First-principles data

When Hf2TaWC4 in P63/mmc, no. 194 is calculated with r²SCAN, the modulus of rigidity is 214 GPa and the Young's modulus (Y) is 520 GPa.
When Fe3Ni18Al2B6 in R-3m is calculated with r²SCAN, the modulus of rigidity is 89 GPa and the Young's modulus (Y) is 236 GPa.